Calculated properties

Compound, Symmetry, System, Method, Volume [Å³/atom]
monoclinic Sr5O4Se, "C2/m, #12", -, DFT-PBEsol, 19.9
GaBiS, C2/m, +0.5% biaxial strain in the (100) plane, r²SCAN+D3(BJ), 27.1